First-principles data

The (001) surface of VFe2B4 [Immm] (ending in Fe over B) was studied in r2SCAN, where its average surface stress (fxx + fyy)/2 (positive in tension) equals 2.3 N/m.